compound	symmetry	method	result
MnSbZn	P2_1/m	r²SCAN	Mn 3d projected DOS at the Fermi level (states/eV per Mn atom) 0.72; Zn 3d projected DOS at the Fermi level (states/eV per Zn atom) 0.008; Sb 5s projected DOS at the Fermi level (states/eV per Sb atom) 0.015; Sb 5p projected DOS at the Fermi level (states/eV per Sb atom) 0.21
CoVSe2	P-4m2	r2SCAN+rVV10	volume dependence of the magnetic moment, ∂ln m/∂ln V 0.52; B 27.4 GPa